Computed values

formula	space group	case	functional	median speed (heat carriers along the best direction) [km/s]	median lifetime (heat carriers along the best direction) [ps]
SiS2	P21/c	at 300 K	r²SCAN+rVV10	2.2	9.5